Relaxed structures from a DFT study of the etch step *GaF + *N + HF(g) + H2O(g) → *GaF-F + *N-H + H2O(g), where F is shared with Ga (HF splitting its H-F bond over GaF and N, with H2O as the proton's relay) on GaN(0001), with three F for every four top Ga atoms

They can include metastable forms and reference structures, such as a clean host or a free molecule. Learned potentials proposed many of the starting structures, and made any amorphous part.

A slab (F10Ga48H12N48O), relaxed in r2SCAN+rVV10 with the first 57 atoms held:
119
Lattice="11.0056 0 0 -5.5028 9.5311 0 0 0 27.5" pbc="T T F"
H 1.827 0.012 6
H -0.903 1.589 6
H 1.827 3.165 6
H 7.33 3.189 6
H 4.599 4.766 6
H 7.33 6.342 6
H 1.827 6.366 6
H -0.903 7.943 6
H 1.827 9.519 6
N 7.339 0.003 7.02
N 4.586 1.589 6.953
N 10.085 1.589 7.02
N 1.836 3.18 7.02
N 7.339 3.174 7.02
N -0.917 4.766 6.953
N 4.582 4.766 7.02
N -3.667 6.357 7.02
N 1.836 6.351 7.02
N -0.921 7.943 7.02
N 4.586 7.943 6.953
N -3.667 9.528 7.02
Ga 3.708 0.068 7.603
Ga 0.917 1.589 7.64
Ga 6.341 1.589 7.603
Ga 3.708 3.109 7.603
Ga -1.795 3.245 7.603
Ga 0.839 4.766 7.603
Ga 6.42 4.766 7.64
Ga -1.795 6.286 7.603
Ga 3.708 6.422 7.603
Ga 0.917 7.943 7.64
Ga 6.341 7.943 7.603
Ga 3.708 9.463 7.603
N 3.668 0 9.559
N 9.171 0 9.559
N 0.917 1.589 9.559
N 6.42 1.589 9.559
N -1.834 3.177 9.559
N 3.668 3.177 9.559
N 0.917 4.766 9.559
N 6.42 4.766 9.559
N -1.834 6.354 9.559
N 3.668 6.354 9.559
N -4.586 7.943 9.559
N 0.917 7.943 9.559
Ga 1.834 0 10.197
Ga 7.337 0 10.197
Ga -0.917 1.589 10.197
Ga 4.586 1.589 10.197
Ga 1.834 3.177 10.197
Ga 7.337 3.177 10.197
Ga -0.917 4.766 10.197
Ga 4.586 4.766 10.197
Ga -3.669 6.354 10.197
Ga 1.834 6.354 10.197
Ga -0.917 7.943 10.197
Ga 4.586 7.943 10.197
N 7.33 0.001 12.135
N -0.916 1.598 12.13
N 4.585 1.584 12.139
N 1.815 3.168 12.143
N 7.331 3.18 12.137
N -0.917 4.773 12.143
N 4.586 4.757 12.128
N -3.659 6.346 12.147
N 1.827 6.365 12.145
N 4.606 7.921 12.117
N 1.83 0.01 12.157
N -0.904 7.952 12.162
Ga 3.683 9.511 12.702
Ga 3.667 0.007 12.819
Ga 0.899 1.588 12.829
Ga 6.414 1.594 12.783
Ga -1.84 3.187 12.775
Ga 3.654 3.169 12.769
Ga 0.916 4.769 12.799
Ga 6.412 4.762 12.788
Ga 3.669 6.346 12.769
Ga -1.82 6.363 12.806
Ga -4.574 7.939 12.792
Ga 0.93 7.953 12.831
N 3.716 9.465 14.6
N 6.417 1.597 14.74
N 3.635 3.168 14.687
N 9.151 3.19 14.719
N 0.916 4.785 14.734
N 6.402 4.752 14.739
N 3.679 6.332 14.695
N -4.562 7.923 14.74
N 3.66 0.024 14.769
N 0.84 1.587 14.809
N -1.813 6.376 14.762
N 0.973 7.991 14.817
Ga 7.447 0.076 15.302
Ga 9.963 1.552 15.294
Ga 4.55 4.741 15.304
Ga -3.654 6.347 15.314
Ga 4.603 7.909 15.325
Ga 1.818 0.002 15.425
Ga 4.566 1.612 15.374
Ga 1.806 3.185 15.39
Ga 7.341 3.163 15.378
Ga -0.902 4.771 15.384
Ga 1.859 6.354 15.386
Ga -0.9 7.978 15.427
F 8.445 1.235 16.621
F 4.809 2.084 17.079
F 1.998 3.157 17.136
F -0.991 4.561 17.122
F 2.132 6.133 17.135
F 4.397 8.013 17.066
F 7.279 3.689 17.188
O 4.339 4.734 17.224
F 7.334 5.975 17.156
F -0.75 8.063 17.167
F -3.735 9.427 17.166
H 7.332 4.828 17.294
H 4.254 3.804 17.536
H 3.51 5.231 17.465

A slab (F10Ga48H12N48O), relaxed in r2SCAN+rVV10 with the first 57 atoms held:
119
Lattice="11.0056 0 0 -5.5028 9.5311 0 0 0 27.5" pbc="T T F"
H 1.827 0.012 6
H -0.903 1.589 6
H 1.827 3.165 6
H 7.33 3.189 6
H 4.599 4.766 6
H 7.33 6.342 6
H 1.827 6.366 6
H -0.903 7.943 6
H 1.827 9.519 6
N 7.339 0.003 7.02
N 4.586 1.589 6.953
N 10.085 1.589 7.02
N 1.836 3.18 7.02
N 7.339 3.174 7.02
N -0.917 4.766 6.953
N 4.582 4.766 7.02
N -3.667 6.357 7.02
N 1.836 6.351 7.02
N -0.921 7.943 7.02
N 4.586 7.943 6.953
N -3.667 9.528 7.02
Ga 3.708 0.068 7.603
Ga 0.917 1.589 7.64
Ga 6.341 1.589 7.603
Ga 3.708 3.109 7.603
Ga -1.795 3.245 7.603
Ga 0.839 4.766 7.603
Ga 6.42 4.766 7.64
Ga -1.795 6.286 7.603
Ga 3.708 6.422 7.603
Ga 0.917 7.943 7.64
Ga 6.341 7.943 7.603
Ga 3.708 9.463 7.603
N 3.668 0 9.559
N 9.171 0 9.559
N 0.917 1.589 9.559
N 6.42 1.589 9.559
N -1.834 3.177 9.559
N 3.668 3.177 9.559
N 0.917 4.766 9.559
N 6.42 4.766 9.559
N -1.834 6.354 9.559
N 3.668 6.354 9.559
N -4.586 7.943 9.559
N 0.917 7.943 9.559
Ga 1.834 0 10.197
Ga 7.337 0 10.197
Ga -0.917 1.589 10.197
Ga 4.586 1.589 10.197
Ga 1.834 3.177 10.197
Ga 7.337 3.177 10.197
Ga -0.917 4.766 10.197
Ga 4.586 4.766 10.197
Ga -3.669 6.354 10.197
Ga 1.834 6.354 10.197
Ga -0.917 7.943 10.197
Ga 4.586 7.943 10.197
N 4.602 1.611 12.124
N 1.831 3.155 12.15
N 7.355 3.171 12.147
N -0.921 4.757 12.139
N 4.578 4.775 12.127
N 1.822 6.358 12.146
N 7.312 6.357 12.111
N -0.903 7.937 12.111
N 4.579 7.954 12.149
N -3.667 9.528 12.139
N -0.907 1.595 12.186
N 1.831 9.517 12.161
Ga 3.697 0.006 12.725
Ga -1.857 6.362 12.721
Ga 9.167 0.004 12.83
Ga 0.933 1.565 12.839
Ga 6.426 1.586 12.802
Ga -1.83 3.188 12.846
Ga 3.674 3.186 12.777
Ga 0.915 4.755 12.768
Ga 6.418 4.761 12.761
Ga 3.66 6.363 12.78
Ga 0.898 7.937 12.83
Ga 6.415 7.94 12.79
N 3.765 0.011 14.613
N -1.911 6.365 14.61
N 6.435 1.59 14.744
N 3.68 3.209 14.726
N 0.919 4.727 14.708
N 6.4 4.764 14.669
N 3.638 6.367 14.725
N 6.416 7.946 14.743
N 9.166 0.01 14.793
N 0.986 1.521 14.844
N 0.859 7.912 14.809
N -1.818 3.224 14.856
Ga 4.6 1.593 15.344
Ga 1.863 3.155 15.335
Ga 4.596 4.794 15.301
Ga -0.913 4.89 15.322
Ga 1.796 6.331 15.346
Ga -3.504 9.429 15.328
Ga 7.307 3.204 15.392
Ga 7.319 6.341 15.356
Ga -1.026 7.878 15.4
Ga 4.583 7.946 15.377
Ga 1.809 9.525 15.414
Ga -0.896 1.586 15.451
F -0.472 6.09 16.709
F -2.522 8.332 16.662
F 3.975 1.545 17.002
F 6.773 3.183 17.101
F 7.408 5.872 17.059
F 4.735 7.544 17.116
F -0.765 1.639 17.199
F 1.81 3.609 17.167
O 4.783 4.879 17.224
F 2.151 5.864 17.153
F 1.681 9.37 17.157
H 1.965 4.749 17.287
H 5.609 4.39 17.475
H 4.867 5.825 17.498

A slab (F10Ga48H12N48O), relaxed in r2SCAN+rVV10 with the first 57 atoms held:
119
Lattice="11.0056 0 0 -5.5028 9.5311 0 0 0 27.5" pbc="T T F"
H 1.827 0.012 6
H -0.903 1.589 6
H 1.827 3.165 6
H 7.33 3.189 6
H 4.599 4.766 6
H 7.33 6.342 6
H 1.827 6.366 6
H -0.903 7.943 6
H 1.827 9.519 6
N 7.339 0.003 7.02
N 4.586 1.589 6.953
N 10.085 1.589 7.02
N 1.836 3.18 7.02
N 7.339 3.174 7.02
N -0.917 4.766 6.953
N 4.582 4.766 7.02
N -3.667 6.357 7.02
N 1.836 6.351 7.02
N -0.921 7.943 7.02
N 4.586 7.943 6.953
N -3.667 9.528 7.02
Ga 3.708 0.068 7.603
Ga 0.917 1.589 7.64
Ga 6.341 1.589 7.603
Ga 3.708 3.109 7.603
Ga -1.795 3.245 7.603
Ga 0.839 4.766 7.603
Ga 6.42 4.766 7.64
Ga -1.795 6.286 7.603
Ga 3.708 6.422 7.603
Ga 0.917 7.943 7.64
Ga 6.341 7.943 7.603
Ga 3.708 9.463 7.603
N 3.668 0 9.559
N 9.171 0 9.559
N 0.917 1.589 9.559
N 6.42 1.589 9.559
N -1.834 3.177 9.559
N 3.668 3.177 9.559
N 0.917 4.766 9.559
N 6.42 4.766 9.559
N -1.834 6.354 9.559
N 3.668 6.354 9.559
N -4.586 7.943 9.559
N 0.917 7.943 9.559
Ga 1.834 0 10.197
Ga 7.337 0 10.197
Ga -0.917 1.589 10.197
Ga 4.586 1.589 10.197
Ga 1.834 3.177 10.197
Ga 7.337 3.177 10.197
Ga -0.917 4.766 10.197
Ga 4.586 4.766 10.197
Ga -3.669 6.354 10.197
Ga 1.834 6.354 10.197
Ga -0.917 7.943 10.197
Ga 4.586 7.943 10.197
N 4.602 1.608 12.124
N 1.825 3.157 12.145
N 7.36 3.174 12.138
N -0.92 4.771 12.137
N 4.58 4.774 12.129
N 1.83 6.36 12.15
N 7.309 6.354 12.114
N -0.911 7.939 12.125
N -3.659 9.526 12.144
N -0.904 1.589 12.172
N 4.574 7.954 12.151
N 1.827 9.512 12.155
Ga 3.701 0.012 12.746
Ga -1.867 6.363 12.741
Ga 9.161 0.008 12.828
Ga 0.931 1.562 12.83
Ga 6.435 1.589 12.789
Ga -1.818 3.189 12.823
Ga 3.669 3.184 12.765
Ga 0.915 4.761 12.765
Ga 6.42 4.755 12.766
Ga 3.667 6.361 12.795
Ga 0.897 7.933 12.832
Ga 6.408 7.939 12.784
N -1.936 6.364 14.646
N 3.766 0.03 14.66
N 6.45 1.596 14.719
N 3.664 3.195 14.703
N 0.921 4.738 14.706
N 6.406 4.745 14.677
N 6.401 7.942 14.729
N 9.149 0.023 14.784
N 0.984 1.514 14.83
N -1.786 3.222 14.797
N 3.657 6.354 14.753
N 0.854 7.902 14.812
Ga 4.627 1.615 15.323
Ga 1.846 3.157 15.314
Ga 4.598 4.762 15.312
Ga -0.911 4.875 15.32
Ga 1.81 6.331 15.349
Ga -3.532 9.414 15.31
Ga -0.9 1.591 15.443
Ga 7.353 3.186 15.368
Ga 7.282 6.338 15.368
Ga -1.026 7.875 15.421
Ga 4.572 7.963 15.398
Ga 1.801 9.529 15.419
F -0.514 6.032 16.741
F -2.529 8.332 16.679
F 4.434 1.883 17.081
F 7.242 3.18 17.125
F 1.907 3.592 17.139
F 6.985 6.024 17.101
F 4.612 7.853 17.145
F 1.51 9.381 17.142
F -0.696 1.768 17.174
O 4.799 4.558 17.226
F 2.12 5.871 17.175
H 1.999 4.79 17.287
H 4.841 3.603 17.474
H 5.649 4.998 17.488

A slab (F10Ga48H12N48O), relaxed in r2SCAN+rVV10 with the first 57 atoms held:
119
Lattice="11.0056 0 0 -5.5028 9.5311 0 0 0 27.5" pbc="T T F"
H 1.827 0.012 6
H -0.903 1.589 6
H 1.827 3.165 6
H 7.33 3.189 6
H 4.599 4.766 6
H 7.33 6.342 6
H 1.827 6.366 6
H -0.903 7.943 6
H 1.827 9.519 6
N 7.339 0.003 7.02
N 4.586 1.589 6.953
N 10.085 1.589 7.02
N 1.836 3.18 7.02
N 7.339 3.174 7.02
N -0.917 4.766 6.953
N 4.582 4.766 7.02
N -3.667 6.357 7.02
N 1.836 6.351 7.02
N -0.921 7.943 7.02
N 4.586 7.943 6.953
N -3.667 9.528 7.02
Ga 3.708 0.068 7.603
Ga 0.917 1.589 7.64
Ga 6.341 1.589 7.603
Ga 3.708 3.109 7.603
Ga -1.795 3.245 7.603
Ga 0.839 4.766 7.603
Ga 6.42 4.766 7.64
Ga -1.795 6.286 7.603
Ga 3.708 6.422 7.603
Ga 0.917 7.943 7.64
Ga 6.341 7.943 7.603
Ga 3.708 9.463 7.603
N 3.668 0 9.559
N 9.171 0 9.559
N 0.917 1.589 9.559
N 6.42 1.589 9.559
N -1.834 3.177 9.559
N 3.668 3.177 9.559
N 0.917 4.766 9.559
N 6.42 4.766 9.559
N -1.834 6.354 9.559
N 3.668 6.354 9.559
N -4.586 7.943 9.559
N 0.917 7.943 9.559
Ga 1.834 0 10.197
Ga 7.337 0 10.197
Ga -0.917 1.589 10.197
Ga 4.586 1.589 10.197
Ga 1.834 3.177 10.197
Ga 7.337 3.177 10.197
Ga -0.917 4.766 10.197
Ga 4.586 4.766 10.197
Ga -3.669 6.354 10.197
Ga 1.834 6.354 10.197
Ga -0.917 7.943 10.197
Ga 4.586 7.943 10.197
N 1.846 0 12.144
N -0.9 1.573 12.114
N 4.569 1.584 12.131
N 1.81 3.19 12.139
N 7.311 3.19 12.105
N -0.914 4.776 12.132
N 4.585 4.767 12.135
N 4.596 7.938 12.144
N 7.352 0.004 12.153
N -3.654 6.334 12.151
N 1.817 6.362 12.164
N -0.904 7.941 12.176
Ga 6.407 1.607 12.749
Ga 9.16 3.17 12.683
Ga 3.674 0.001 12.824
Ga 9.199 0.004 12.783
Ga 0.925 1.59 12.797
Ga 3.646 3.177 12.765
Ga 0.895 4.768 12.839
Ga 6.411 4.758 12.808
Ga -1.822 6.342 12.833
Ga 3.661 6.351 12.772
Ga -4.561 7.931 12.776
Ga 0.931 7.964 12.839
N 9.121 3.121 14.546
N 0.92 1.578 14.729
N 6.386 1.634 14.664
N 3.613 3.187 14.68
N 3.66 6.354 14.714
N -4.538 7.898 14.709
N 3.683 0.012 14.795
N 9.25 0 14.766
N 6.38 4.732 14.777
N 0.856 4.785 14.815
N -1.808 6.321 14.81
N 0.974 8.023 14.834
Ga 7.406 0.155 15.309
Ga 4.572 1.645 15.342
Ga -0.913 1.68 15.342
Ga 4.534 4.739 15.304
Ga 4.633 7.915 15.273
Ga 7.399 3.149 15.385
Ga 1.785 3.171 15.43
Ga -1.023 4.601 15.422
Ga 7.359 6.288 15.379
Ga 1.824 6.368 15.389
Ga -0.899 7.946 15.427
Ga -3.674 9.523 15.374
F 8.047 1.449 16.642
F 8.297 4.41 16.64
F -0.445 3.028 16.657
F 4.973 2.168 17.016
F 2.236 3.168 17.142
F 4.853 7.71 17.116
F -3.905 9.506 17.119
O 4.333 4.803 17.235
F 2.165 6.272 17.152
F 6.878 6.621 17.214
F -0.83 7.825 17.18
H 5.97 7.192 17.29
H 3.515 5.331 17.444
H 4.162 3.885 17.54

A slab (F10Ga48H10N48), relaxed in r2SCAN+rVV10 with the first 57 atoms held:
116
Lattice="11.0056 0 0 -5.5028 9.5311 0 0 0 27.5" pbc="T T F"
H 1.827 0.012 6
H -0.904 1.588 6
H 1.827 3.165 6
H 7.33 3.189 6
H 4.599 4.766 6
H 7.33 6.342 6
H 1.827 6.366 6
H -0.904 7.943 6
H 1.827 9.519 6
N 7.339 0.003 7.02
N 4.586 1.588 6.953
N 10.085 1.588 7.02
N 1.836 3.18 7.02
N 7.339 3.174 7.02
N -0.917 4.766 6.953
N 4.582 4.766 7.02
N -3.667 6.357 7.02
N 1.836 6.351 7.02
N -0.921 7.943 7.02
N 4.586 7.943 6.953
N -3.667 9.528 7.02
Ga 3.708 0.068 7.603
Ga 0.917 1.588 7.64
Ga 6.341 1.588 7.603
Ga 3.708 3.109 7.603
Ga -1.795 3.245 7.603
Ga 0.838 4.766 7.603
Ga 6.42 4.766 7.64
Ga -1.795 6.286 7.603
Ga 3.708 6.422 7.603
Ga 0.917 7.943 7.64
Ga 6.341 7.943 7.603
Ga 3.708 9.463 7.603
N 3.668 0 9.559
N 9.171 0 9.559
N 0.917 1.588 9.559
N 6.42 1.588 9.559
N -1.834 3.177 9.559
N 3.668 3.177 9.559
N 0.917 4.766 9.559
N 6.42 4.766 9.559
N -1.834 6.354 9.559
N 3.668 6.354 9.559
N -4.586 7.943 9.559
N 0.917 7.943 9.559
Ga 1.834 0 10.197
Ga 7.337 0 10.197
Ga -0.917 1.588 10.197
Ga 4.586 1.588 10.197
Ga 1.834 3.177 10.197
Ga 7.337 3.177 10.197
Ga -0.917 4.766 10.197
Ga 4.586 4.766 10.197
Ga -3.668 6.354 10.197
Ga 1.834 6.354 10.197
Ga -0.917 7.943 10.197
Ga 4.586 7.943 10.197
N 4.614 1.582 12.122
N 1.832 3.16 12.103
N 7.304 3.183 12.135
N -0.944 4.748 12.1
N 4.562 4.783 12.11
N -3.668 6.382 12.131
N 1.813 6.359 12.138
N -0.882 7.934 12.13
N -3.668 9.525 12.143
N 7.368 0 12.214
N -0.907 1.59 12.176
N 4.589 7.938 12.213
Ga 3.669 3.168 12.71
Ga 0.886 4.74 12.718
Ga 6.393 4.801 12.725
Ga -1.819 6.344 12.744
Ga -1.816 9.523 12.743
Ga 0.95 1.585 12.816
Ga 6.425 1.594 12.841
Ga 9.135 3.189 12.774
Ga 3.634 6.343 12.794
Ga 9.213 0.007 12.892
Ga 0.928 7.939 12.859
Ga -4.569 7.955 12.869
N 3.661 3.144 14.605
N 0.801 4.642 14.595
N 6.325 4.882 14.627
N -1.711 9.523 14.635
N 9.037 3.229 14.706
N 3.454 6.129 14.743
N -1.792 6.317 14.654
N 1.002 1.587 14.765
N 6.427 1.628 14.848
N -4.431 7.982 14.842
N 9.274 0.111 14.934
N 0.946 7.917 14.862
H 3.832 6.933 15.22
Ga 4.543 1.617 15.315
Ga -0.829 1.828 15.327
Ga 1.875 3.221 15.322
Ga -3.579 6.309 15.302
Ga -0.959 7.895 15.348
Ga 7.212 3.35 15.368
Ga 4.548 4.644 15.352
Ga -0.945 4.738 15.435
Ga 1.605 6.142 15.431
Ga 7.374 0.014 15.467
Ga 2.088 0.074 15.554
Ga 5.05 8.528 15.843
F 8.002 4.903 16.633
F 3.157 1.433 16.692
F -0.363 3.083 16.714
F 5.432 3.56 16.679
F 2.441 4.479 16.669
F 0.052 6.013 16.688
F -2.239 8.08 16.744
F 0.647 0.045 16.96
F 4.462 7.28 16.962
F 7.317 0.087 17.231

A slab (F10Ga48H10N48), relaxed in r2SCAN+rVV10 with the first 57 atoms held:
116
Lattice="11.0056 0 0 -5.5028 9.5311 0 0 0 27.5" pbc="T T F"
H 1.827 0.012 6
H -0.903 1.589 6
H 1.827 3.165 6
H 7.33 3.189 6
H 4.599 4.766 6
H 7.33 6.342 6
H 1.827 6.366 6
H -0.903 7.943 6
H 1.827 9.519 6
N 7.339 0.003 7.02
N 4.586 1.589 6.953
N 10.085 1.589 7.02
N 1.836 3.18 7.02
N 7.339 3.174 7.02
N -0.917 4.766 6.953
N 4.582 4.766 7.02
N -3.667 6.357 7.02
N 1.836 6.351 7.02
N -0.921 7.943 7.02
N 4.586 7.943 6.953
N -3.667 9.528 7.02
Ga 3.708 0.068 7.603
Ga 0.917 1.589 7.64
Ga 6.341 1.589 7.603
Ga 3.708 3.109 7.603
Ga -1.795 3.245 7.603
Ga 0.839 4.766 7.603
Ga 6.42 4.766 7.64
Ga -1.795 6.286 7.603
Ga 3.708 6.422 7.603
Ga 0.917 7.943 7.64
Ga 6.341 7.943 7.603
Ga 3.708 9.463 7.603
N 3.668 0 9.559
N 9.171 0 9.559
N 0.917 1.589 9.559
N 6.42 1.589 9.559
N -1.834 3.177 9.559
N 3.668 3.177 9.559
N 0.917 4.766 9.559
N 6.42 4.766 9.559
N -1.834 6.354 9.559
N 3.668 6.354 9.559
N -4.586 7.943 9.559
N 0.917 7.943 9.559
Ga 1.834 0 10.197
Ga 7.337 0 10.197
Ga -0.917 1.589 10.197
Ga 4.586 1.589 10.197
Ga 1.834 3.177 10.197
Ga 7.337 3.177 10.197
Ga -0.917 4.766 10.197
Ga 4.586 4.766 10.197
Ga -3.669 6.354 10.197
Ga 1.834 6.354 10.197
Ga -0.917 7.943 10.197
Ga 4.586 7.943 10.197
N 7.335 0.013 12.103
N -0.886 1.595 12.12
N 7.338 3.187 12.143
N -0.885 4.775 12.132
N 7.337 6.322 12.13
N 1.814 6.353 12.139
N 4.559 7.924 12.112
N -0.941 7.96 12.098
N -3.702 9.53 12.135
N 4.593 1.586 12.178
N 1.864 3.173 12.214
N 4.591 4.769 12.212
Ga 9.172 0.009 12.709
Ga -1.816 3.186 12.743
Ga -1.819 6.364 12.745
Ga 6.393 7.908 12.718
Ga 0.888 7.968 12.723
Ga 0.922 1.583 12.847
Ga 6.452 1.592 12.811
Ga 3.635 6.364 12.796
Ga -1.871 9.519 12.774
Ga 3.709 3.169 12.892
Ga 0.927 4.77 12.854
Ga 6.437 4.754 12.874
N 9.164 0.036 14.604
N -1.711 3.185 14.635
N 6.325 7.827 14.62
N 0.804 8.068 14.597
N -1.792 6.393 14.656
N 3.455 6.579 14.745
N -1.968 9.476 14.708
N 6.505 1.59 14.761
N 6.575 4.728 14.846
N 0.925 1.549 14.851
N 3.77 3.065 14.934
N 0.946 4.792 14.859
H 3.834 5.786 15.24
Ga 4.674 1.348 15.325
Ga 10.046 1.561 15.317
Ga -0.96 4.812 15.346
Ga -3.579 6.403 15.304
Ga 4.549 8.067 15.345
Ga 1.876 9.49 15.324
Ga 1.606 6.567 15.432
Ga -0.94 7.971 15.434
Ga -3.793 9.357 15.369
Ga 1.871 3.165 15.467
Ga 7.59 3.103 15.554
Ga 5.048 4.181 15.841
F -3.02 7.801 16.637
F 5.138 0.094 16.713
F 8.658 1.745 16.693
F -2.237 4.627 16.744
F 0.054 6.696 16.689
F 2.441 8.232 16.669
F 5.43 9.149 16.677
F 6.147 3.131 16.958
F 4.454 5.423 16.963
F 1.805 3.097 17.231
